When C15 Ru2La is calculated with revPBE, the heat of formation is -0.09 eV/atom.